DFT results

- rutile-type palladium(II) fluoride: r²SCAN density of states at the Fermi level 0.821 states/eV per atom
- Zr2Se3Te, isolated sheet, fixed W2Se3Te cell: GGA-PBE density of states at the Fermi level 0.591 states/eV per atom
- PtNiGeSi (space group Pm): BLYP density of states at the Fermi level 0.316 states/eV per atom
- Al2Nb (space group Fddd): AM05 density of states at the Fermi level 1.105 states/eV per atom